First-principles data

Q: What does PBE+D3(BJ) give for AuO2 (space group #63) (+1.6% uniaxial strain along [100], other dimensions held)?
A: The density of states within about 0.2 eV of the Fermi energy is 0.778 states/eV per atom, the strain energy is 3.458 meV per atom and the σ (uniaxial, tension positive) is 5.382 GPa.

Task: estimate the DFT-LDA result for InTe (space group P63/mmc).
Answer: density of states within about 0.2 eV of the Fermi energy 0.364 states/eV per atom

Task: estimate the DFT (PBE) result for HfCrN2 (space group #187) (on the lattice of HfMoN2) (remark: doubtful).
Answer: density of states within about 0.2 eV of the Fermi energy 0.447 states/eV per atom and average band velocity magnitude at E_F 1.417 10⁵ m/s

Task: estimate the r2SCAN meta-GGA result for TaNbC2 (space group P-6m2).
Answer: density of states within about 0.2 eV of the Fermi energy 0.349 states/eV per atom and average band velocity magnitude at E_F 4.751 10⁵ m/s